First-principles data

| Formula | Symmetry | System | Functional | Remark | A_iso(⁹Be) [MHz] | Dipolar hyperfine coupling constant T of ⁹Be (A∥ = a_iso + 2T) [MHz] | Quadrupole interaction constant eQV_zz/h for ⁹Be [MHz] | Voronoi spin population of the atom [electrons] |
|---|---|---|---|---|---|---|---|---|
| 4H-carborundum | #186 | B–Be defect pair (B_{Si}–Be_{Si}), 4H polytype, charge 0, spin 1/2, on the hexagonal site of Si and the hexagonal site of Si, about C1 symmetry, nucleus: Be with 3 C at 1.77 to 1.82 Å, part of the defect, 1.82 Å from the atom with the most spin | DD-PBE0 on HSE06 geometries | the cell is far too small for this state | 1.16 | -0.59 | 2.09 | 0.016 |
| wurtzite aluminium nitride | - | B–Be defect pair (B_{Al}–Be_{Al}), charge 0, spin 1/2, about C1 symmetry, nucleus: Be with 3 N at 1.70 to 1.71 Å, part of the defect, 2.74 Å from the atom with the most spin | PBEsol on HSE06 geometries | - | -0.27 | -0.42 | 2.02 | 0.008 |